{"formula": "adsorbed Sb6 cluster on an α-cristobalite SiO₂(101) slab with areal densities of 2.4 nm⁻² for OSi(CH3)3 and 2.4 nm⁻² for OH", "case": "unreacted with the surface", "xc": "r2SCAN+rVV10", "remark": "this method missed its lab check; may include a change of the surface itself; the flat form isn't level", "total energy difference, heaped or upright configuration minus flat-lying configuration [eV]": -2.18}
{"formula": "Mo5 cluster adsorbed on the clean (001) surface of monoclinic WO₃", "case": "unreacted with the surface", "xc": "GGA-PBEsol", "remark": "the same calculation in r2SCAN+rVV10 missed its lab check; the flat form isn't level", "total energy difference, heaped or upright configuration minus flat-lying configuration [eV]": -1.00}